Simulation summary

Crystal; Symmetry; Case; Method; Remark; Highest zone-center phonon [cm-1]
BiLiCa; I4/mmm; constrained to the CaMgBi lattice; HSE06 hybrid DFT; without LO-TO splitting; 282